{"compound": "O₄PaSm", "space_group": "P4/mmm", "system": "ion: Cu, by: interstitial, directions: 1", "method": "r²SCAN (on a learned potential's structures, which DFT didn't relax again where its forces were small, with any size correction from that potential's own relaxations)", "migration barrier for interstitial Cu [eV]": 2.20}